Task: estimate the PBEsol result for a (0 0 1) slab of B1 HfC (16.3-Å-thick slab).
Answer: electronic DOS in a window of about ±0.2 eV centered on the Fermi energy 0.129 states/eV per atom

Q: What does PBE give for rock salt BN?
A: The maximum zone-centre vibrational frequency of the computational cell is 850.1 cm-1.

Task: estimate the PET-OMat-S (machine-learned potential) result for Mo2 Ti1 (P21/m) (remark: without LO-TO splitting).
Answer: highest Γ-point phonon frequency 236 cm-1

Task: estimate the spline MEAM (force field) result for a (1 1 1) slab of body-centered cubic Mo (3.6-Å-thick slab).
Answer: surface energy σ 3.22 J/m2
As measured, Mo (Im-3m) has a mean surface energy of 1.96 J/m² (at melting point).

Q: What does r2SCAN+D4 give for a 2D slab of Cd1 Cl2 (R-3m) (layer count 3)?
A: The cleavage energy Ecl is 0.16 J/m2.

Q: What does HSE06@PBE give for S1 Se1 Te2 W2 (P3m1)?
A: The computed widest DOS gap near the Fermi level EF is 0.629 eV and the computed energy gap between occupied and unoccupied states is 0.629 eV.

Q: What does PBEsol give for a (11-20) slab of C1 Hf1 Mo1 N1 (P3m1) (4.5-Å-thick slab)?
A: The surface energy σ is 2.95 J/m2.

Q: What does PBE give for a (1 0 0) slab of Rh1 Te2 (Pnnm) (13.5-Å-thick slab) (remark: doubtful)?
A: The electronic DOS in a window of about ±0.2 eV centered on the Fermi energy is 0.785 states/eV per atom.

Task: estimate the PET-OMAD-S (machine-learned potential) result for Ge1 Se2 (I-42d).
Answer: V/N 26.6 Å^3/atom

Q: What does PBE give for Fe incorporated on the Pt sublattice (Fe_{Pt}) (site 1 of 3) in a sheet of ordered PtS0.25Se1.75 (1 in every 8 substituted) (remark: doubtful)?
A: The ionisation energy is 5.28 eV.

Task: estimate the SCAN result for a (11-20) slab of Al1 As1 Ga2 Sb2 (P3m1) (4.2-Å-thick slab) (remark: doubtful: it includes the strain energy of another functional's geometry).
Answer: surface energy σ 0.50 J/m2

Task: estimate the HSE06@PBE result for a 2D slab of Br6 Mg2 Sn1 (C2/m) (layer count 2).
Answer: computed smallest direct gap 3.940 eV

Q: What does PBE give for a (0 0 1) slab of B20 AuBe (9.3-Å-thick slab)?
A: The electronic DOS in a window of about ±0.2 eV centered on the Fermi energy is 0.253 states/eV per atom.

Task: estimate the PBE result for a (1 0 1) slab of CuAl2-type AgIn2 (4.4-Å-thick slab).
Answer: work function φ 4.02 eV

Q: What does r2SCAN give for ordered Mg0.6Zn0.4O (R-3m)?
A: The computed widest DOS gap near the Fermi level EF is 2.899 eV and the computed energy gap between occupied and unoccupied states is 2.899 eV.

Q: What does HSE06@PBE give for a (1 0 0) slab of α-cristobalite-like CO2 (8.2-Å-thick slab)?
A: The ionisation energy is 10.79 eV.

Q: What does SevenNet-l3i5 (machine-learned potential) give for B2 Fe1 Ti1 (Pmn21) (remark: not the ground state)?
A: The formation energy from the elements is -0.64 eV per atom.

Q: What does PBE give for a (11-20) slab of ordered Ga0.5Al0.5Sb (P3m1) (6.6-Å-thick slab)?
A: The ionisation energy is 4.98 eV.

Task: estimate the PBE result for the (10-10) surface of wurtzite GaN (P63mc) (8.4 Å film).
Answer: surface energy σ 1.53 J/m2

Q: What does PBE+D3(BJ) give for TaS2 (R-3m)?
A: The length of lattice vector a is 3.328 Å, the lattice constant c is 35.20 Å, the crystallographic density Dx is 7.230 g/cm³, the mean nearest-neighbor separation is 2.466 Å and the mean interlayer distance is 5.867 Å.
Experimentally, it has a = 3.32 Å (γ, C19 type, X-ray diffraction). Experimentally, TaS2 (phase not stated) has a density of 6.86 g/cm³.

Q: What does HSE06 give for Pa1 S2 (Fm-3m)?
A: The computed Eg is 0.00 eV.

Task: estimate the PBEsol+D3 result for Mg incorporated on the Ga sublattice (Mg_{Ga}) in Al1 Ga1 In2 Sb4 (P-4m2) (1 in every 4 substituted).
Answer: computed energy gap between occupied and unoccupied states 0.000 eV

Q: What does PW91 give for Pb incorporated on the Al sublattice (Pb_{Al}) (site 1 of 3) in Al3 Ga2 In1 N6 (P3m1) (1 in every 9 substituted) (remark: doubtful: it includes the strain energy of another functional's geometry)?
A: The ΔE_sub is 5.82 eV.

Q: What does r2SCAN+D3(BJ)-ATM give for a neutral Sn-on-Ti antisite in Ba2TiSnO6 (Fm-3m) (40-atom cell)?
A: The computed widest DOS gap near the Fermi level EF is 3.213 eV and the computed energy gap between occupied and unoccupied states is 3.213 eV.

Q: What does PBE give for a neutral Cu-on-Ga antisite defect (Cu_{Ga}) in Cu3 Ga1 (P63/mmc) (24-atom supercell)?
A: The average outward displacement of the defect's nearest neighbors is -0.016 Å and the maximum host-atom displacement is 0.024 Å.

Task: estimate the PBEsol result for a neutral C-on-Si antisite defect (C_{Si}) (next to 4 Si) in C3 Si5 (P-43m) (Si-rich case, periodic cell with 32 atoms).
Answer: formation enthalpy -3.19 eV

Task: estimate the HSE03 result for a (100) film of Pt2GeSi (about 7 Å thick (on the ordered crystal's own axes), with Ta for the outermost Ge).
Answer: computed Eg 0.00 eV

Q: What does PBE give for Ta incorporated on the Hf sublattice (Ta_{Hf}) in C1 Hf1 Zr1 (Pmn21) (1 in every 8 substituted) (remark: doubtful: it includes the strain energy of another functional's geometry)?
A: The ΔE_sub is 0.17 eV.

Task: estimate the HSE06 result for a neutral vacant Fe site (Va_{Fe}) in L10 NiFe (32-atom supercell).
Answer: total magnetic moment per cell 56.11 Bohr magnetons and maximum local spin moment 3.349 Bohr magnetons

Task: estimate the PBEsol result for In incorporated on the Zn sublattice (In_{Zn}) (site 4 of 5) in ordered ZnS0.8Se0.2 (R3m) (1 in every 20 substituted).
Answer: length of lattice vector a 3.844 Å, lattice constant c 47.58 Å, ⟨dNN⟩ (dopant site, 4-fold coordination) 2.604 Å and change in average atomic volume 2.233 %

Q: What does LDA give for a 2D slab of S1 Se1 Sn1 (Cm) (layer count 2) (remark: doubtful)?
A: The ionisation energy is 6.25 eV.

Task: estimate the PBEsol result for a (11-20) slab of Al1 C1 In1 Te1 (R3m) (3.6-Å-thick slab).
Answer: mean nearest-neighbor separation 2.173 Å, slab thickness between the outermost nuclei 2.708 Å and shortest interatomic contact 1.888 Å